DFT results

Task: estimate the rev-vdW-DF2//r2SCAN+rVV10 result for the reaction O-H* + Hf(NEtMe)4 → O-Hf(NEtMe)3* + HNEtMe (Hf(NEtMe)4 = tetrakis(ethylmethylamido)hafnium) at a full inhibitor layer of butanethiol (bound by BuSH + OH* → C4H9S* + H2O; 3.3 per nm²) on amorphous HfO₂ film surface with an areal OH density of 6.7/nm² (slab cell with a surface area of 1.19 nm²) (remark: not checked against measurements; from a constrained structure, not a true saddle; one patch of a glass that a learned potential made).
Answer: transition-state energy relative to the separated reactants 0.81 eV, activation barrier from the adsorbed state 1.58 eV and ETS(inhibited) − ETS(uninhibited), each at its best site 2.57 eV